First-principles data

crystal; system; method; remark; result
a vacancy of Se in free-standing monolayer 2H-WSe2; -; HSE06; such values missed their lab check; "(−1/0) charge transition level above the VBM 1.71 eV; (−1/0) charge transition level below the CBM 0.37 eV; Fermi-level position of the 0/-1 charge-state transition, with the vacuum level as zero -3.77 eV"
amorphous Ga2O3; "O atom (bonded to 3 Ga; 2.38 Å from the defect) at an O vacancy holding two H (charge 0; as two H on metals; the missing O was bonded to 3 Ga; nearest metals Ga at 1.8 Å, Ga at 1.8 Å, Ga at 2.5 Å, Ga at 3.1 Å and Ga at 3.5 Å)"; r2SCAN; "such values missed their lab check; a learned potential made the glass"; "¹⁷O C_Q 6.88 MHz; quadrupole asymmetry parameter η 0.14"
uncovered (0001) face of ruthenium; "O atom (in C3NiO3; bonded to C; O-C 1.14 Å) of the adsorbed product of the step Ni(CO)4 → Ni(CO)3* + CO*, θ = 0.99 nm⁻²"; r2SCAN ΔSCF on r2SCAN+rVV10 geometries; "not checked against measurements; the product may have lower forms"; "O 1s binding energy shift relative to O bonded to C in gas-phase Ni(CO)4 (work function of the adsorbate-free surface added) -2.90 eV; initial-state term of ΔEB(O 1s) relative to O attached to C in Ni(CO)4 gas, after adding the work function Φ of the adsorbate-free surface -0.12 eV; screening term in ΔEB(O 1s) relative to C-bound O in Ni(CO)4(g), with the adsorbate-free work function φ added to the Fermi-referenced EB -2.78 eV"
hydroxylated (-111) facet of monoclinic HfO2 holding 2.3 H2O molecules per nm² alongside 2.3 terminal and 2.3 bridging OH groups per nm²; "band of the wag of OH2 bonded to Hf (mixed with the rock of OH2 bonded to Hf; bend of OH bonded to two Hf; the lower in wavenumber of 2 such; one mode per cell), 1.3 nm² per periodic cell"; PBEsol; such values missed their lab check in r2SCAN+rVV10; harmonic frequency 716 1/cm
Sn_3 cluster adsorbed on Cu(111); adsorption only, no surface reaction; PBEsol; the same calculation in r2SCAN+rVV10 missed its lab check; energy of the heaped or upright form less the flat-lying form 1.38 eV
O interstitial in amorphous In-Ga-Zn-O (In:Ga:Zn = 5:1:3); site with a peroxide configuration at q = 0, O–Zn = 1.97 Å and O–In = 2.35 Å on one O, O–In = 2.11 and 2.16 Å on the other; DD-PBE0; "a learned potential made the glass; not checked against measurements, and a related check on crystals missed; a single hole may be bound too weakly; one site in one model"; effective electron–electron correlation energy U -0.34 eV
amorphous indium gallium oxide with an atomic In:Ga ratio of 1:5; "O atom (bonded to 3 Ga; 3.44 Å from the defect) at interstitial H (charge -1; as a hydroxyl; nearest metals Ga at 2.6 Å, Ga at 2.6 Å, Ga at 2.7 Å, Ga at 2.8 Å and Ga at 2.8 Å)"; r2SCAN; "such values missed their lab check; a learned potential made the glass; metals trap two of the electrons, and in HSE06 such forms are almost never as stable as charge +1; includes a lasting rearrangement of the glass"; "¹⁷O C_Q 6.79 MHz; quadrupole asymmetry parameter η 0.37"
bare Si0.5Ge0.5(100), with buckled dimers (p(2×2)); "F atom (bonded to C; one of 6 alike) of intact adsorbed hexafluoroacetylacetone (enol), coverage 0.82 per nm²"; PBEsol ΔSCF on r2SCAN+rVV10 geometries; "its lab check passed, but had no case like this; one random arrangement of the alloy"; F 1s core-level binding energy (CLBE, from the surface's pre-adsorption vacuum level, aligned to one measured peak) 692.86 eV